Crystal  System  Theory  Remark  Result
silicon vacancy close to the Si(111)/SiO2 interface  1.9 Å into the Si from interface 1, at a site bonded to 4 Si  DFT-HSE06  one site in one model; a nearby site is lower; a lower state of another sort isn't counted; the carrier is trapped on other atoms nearby; this method missed its lab check  transition level above valence band of Si (0/-2) 1.02 eV; transition level below conduction band of Si (0/-2) 0.10 eV; transition level above valence band of amorphous SiO2 (0/-2) 4.52 eV; transition level below conduction band of amorphous SiO2 (0/-2) 2.95 eV
interstitial hydrogen near the interface between HfSiO4 and Si(001)  0.6 Å into the Si from interface 1, the upper (001) face of Si against HfSiO4, bonded to 1 O at charge +1, bonded to 2 Hf at charge -1  HISS  one site in one model; a metastable level in HSE06; its depth differs with its charge; the same calculation in HSE06 missed its lab check  transition level above valence band of Si (0/-1) 0.46 eV